First-principles data

We ran r2SCAN on r2SCAN+rVV10 geometries on the reaction Si-O + H2S → Si-SH + H-O of one molecule with one Si-O bond in 7 at.% F-doped silica glass (SiOF) modeled as Si₃₆F₈O₆₈ (one scissile bond of 1.63 Å selected for a low-lying transition state, with 4 O around the target Si and 2 Si around the leaving O, whose other bond is at 132° to it) (remark: barely checked against measurements; the glass is a bond-switching model; probably about 0.2 eV too low, to judge by coupled cluster on molecules; the highest of 2 saddles) and found that its transition-state energy (relative to the free gas and the empty glass) is 1.59 eV and its activation barrier (from the molecule's lowest state beside the bond) is 1.77 eV. We ran PBE0-D3(BJ) on r2SCAN+rVV10 geometries on the reaction Si-O + NH3 → Si-NH2 + H-O of one molecule with one Si-O bond in a-SiOₓ (x = 1.5, Si₄₄O₆₆ model) (attack on Si bonded to 3 O and 1 Si, at one 1.63 Å bond chosen for a low-energy TS, the leaving O linking 2 Si at 157°) (remark: barely checked against measurements; the glass is a bond-switching model; probably about 0.2 eV too low, to judge by coupled cluster on molecules; the highest of 2 saddles; a higher saddle may lie on the way) and found that its transition-state energy (relative to the free gas and the empty glass) is 0.86 eV and its activation barrier (from the molecule's lowest state beside the bond) is 1.22 eV. We ran HSE06-D3(BJ)//r2SCAN+rVV10 with a CCSD(T) cluster correction on the etch step (*N)2(*NH)Si(CH3) + HCl(g) → (*N)2(*NH)SiCl + CH4(g) (HCl replacing CH3) on β-Si₃N₄(0001) surface with 6.0 NH₂ groups and 6.0 NH groups per nm² (1.50 nm² surface cell) (remark: r2SCAN+rVV10 missed its lab check on barriers; a higher saddle may lie on the way; the saddle may be that of another motion) and found that its transition-state energy (relative to the separated reactants) is 1.24 eV and its reverse barrier (from the adsorbed products) is 2.64 eV. When the reaction Ti-O + H2S → Ti-SH + H-O of one molecule with one Ti-O bond in amorphous TiO2 (at one 2.08 Å bond picked for a low transition state and for a low product, with the attacked Ti bonded to 5 O, and the leaving O to 2 Ti at an angle of 143° to the bond) is calculated with r2SCAN+rVV10 (remark: barely checked against measurements; a learned potential made the glass; other bonds change too; probably about 0.2 eV too low, to judge by coupled cluster on molecules; the search is unsure in glasses with a metal; the attacked bond doesn't fully break; includes a lasting rearrangement of the glass), the transition-state energy (relative to the free gas and the empty glass) is 0.73 eV. We ran r2SCAN+rVV10 on the reaction Si-O + CH3OH → Si-OCH3 + H-O of one molecule with one Si-O bond in methyl-terminated OSG (SiCOH) with Me/Si = 1.0 (Si₂₂C₂₂O₃₃H₆₆ cell) (averaged over 3 representative bonds) (remark: barely checked against measurements; the glass is a bond-switching model; probably about 0.2 eV too low, to judge by coupled cluster on molecules) and found that its transition-state energy (relative to the free gas and the empty glass) is 1.44 eV and its activation barrier (from the molecule's lowest state beside the bond) is 1.92 eV. We ran r2SCAN+rVV10 on the reaction Al-O + H2 → Al-H + H-O of one molecule with one Al-O bond in amorphous HfAl₂O₅ network (attack on the Al of one AlO4 unit, at a 1.73 Å bond selected for a low-lying product, leaving O shared by 3 Al at 116° and 125° to that bond) (remark: barely checked against measurements; a learned potential made the glass; probably about 0.2 eV too low, to judge by coupled cluster on molecules; the search is unsure in glasses with a metal; the attacked bond doesn't fully break) and found that its transition-state energy (relative to the free gas and the empty glass) is 1.44 eV and its activation barrier (from the molecule's lowest state beside the bond) is 0.97 eV. When the reaction Si-C + CH3OH → Si-OCH3 + H-C of one molecule with one Si-C bond in amorphous SiBCN with 8 at.% H (Si₂₈B₂₄N₅₄C₈H₁₀ model) (scission of a representative 1.9 Å bond, with 2 N and 2 C around the attacked silicon and 2 B and 2 Si around the leaving carbon, whose other bonds lie 95°, 115° and 130° from it) is calculated with r2SCAN+rVV10 (remark: barely checked against measurements; the glass is a bond-switching model; other bonds change too; this glass's gap and easiest reactions may be those of defects; probably about 0.2 eV too low, to judge by coupled cluster on molecules; the attacked bond doesn't fully break), the transition-state energy (relative to the free gas and the empty glass) is 3.22 eV. We ran rev-vdW-DF2//r2SCAN+rVV10 on the etch step (*O)SiF3 + Cl(g) → *O• + SiClF3(g) (Cl• breaking the last Si-O back bond, from the Si side; once the site has reacted with 2 HF) on amorphous-phase SiO₂, θ(F) = 4.1 nm⁻² (site with one Si atom initially bonded to three F (1.56, 1.57, 1.57 Å) and one O (1.60 Å), 1.45 nm² surface cell) (remark: r2SCAN+rVV10 missed its lab check on barriers; one patch of a glass that a learned potential made; one site of one small amorphous model; semilocal DFT tends to lower or remove radicals' barriers; the surface is metastable, as it has a lower form; without the halogen atom's spin-orbit coupling) and found that its transition-state energy (relative to the separated reactants) is 1.04 eV. We ran HSE06-D3(BJ)//r2SCAN+rVV10 with a ωB97M-V cluster correction on the etch step (*Ge)GeF3 + Br(g) → *Ge• + GeBrF3(g) (Br• breaking the last Ge-Ge back bond; once the site has reacted with 2 F2) on (2×1)-reconstructed Ge(100) carrying one F on every dimer atom (1.28 nm² surface cell) (remark: r2SCAN+rVV10 missed its lab check on barriers; a barrierless path may exist; any barrier to the etchant's arrival is left out; its electronic state is in doubt; semilocal DFT tends to lower or remove radicals' barriers; the saddle covers only a later part of the step; without the halogen atom's spin-orbit coupling) and found that its transition-state energy (relative to the separated reactants) is -1.08 eV. When the reaction Hf-O + NH3 → Hf-NH2 + H-O of one molecule with one Hf-O bond in amorphous Hf₂Si₂O₅N₂ network (for one typical 2.03 Å bond joining the target Hf (neighbors: 5 O, 1 N) to the leaving O (neighbors: 1 Si, 2 Hf, angles to this bond 84° and 131°)) is calculated with r2SCAN+rVV10 (remark: barely checked against measurements; a learned potential made the glass; other bonds change too; probably about 0.2 eV too low, to judge by coupled cluster on molecules; the search is unsure in glasses with a metal; the attacked bond doesn't fully break), the transition-state energy (relative to the free gas and the empty glass) is 1.82 eV. We ran r2SCAN+rVV10 on the reaction Ta-O + HBr → Ta-Br + H-O of one molecule with one Ta-O bond in amorphous Ta₂O₅ network (lowest of all such bonds tested) (remark: barely checked against measurements; a learned potential made the glass; probably about 0.2 eV too low, to judge by coupled cluster on molecules; the search is unsure in glasses with a metal; the molecule may have easier ways to react; the attacked bond doesn't fully break) and found that its transition-state energy (relative to the free gas and the empty glass) is 0.60 eV. When the reaction In-O + NH3 → In-NH2 + H-O of one molecule with one In-O bond in amorphous In₂O₃ network (one reaction site selected for a low transition state, bond length 2.1 Å, 5 O on the attacked In, 4 In on the leaving O, angles to that bond at O of 109°, 122° and 123°) is calculated with PBE0-D3(BJ) on r2SCAN+rVV10 geometries (remark: barely checked against measurements; a learned potential made the glass; other bonds change too; probably about 0.2 eV too low, to judge by coupled cluster on molecules; the search is unsure in glasses with a metal; leaves out any barrier to the bond's final parting; includes a lasting rearrangement of the glass), the transition-state energy (relative to the free gas and the empty glass) is 0.61 eV.